At the r²SCAN+U level, tetragonal CoMg30O32Y in P4/mmm, tetragonal shows a Co magnetic moment of 1.85 μ_B.
According to r²SCAN, trigonal Fe7Mn2 in P-3m1, trigonal has a Mn magnetic moment of 3.51 μ_B.
At the r²SCAN+rVV10 level, Ba2Sc2Bi2S in I4/mmm shows a Ba magnetic moment of 0.06 μ_B and a Sc magnetic moment of 0.22 μ_B.
According to r²SCAN, orthorhombic Ag2EuS4Si in I222, orthorhombic has a Eu magnetic moment of 6.90 μ_B.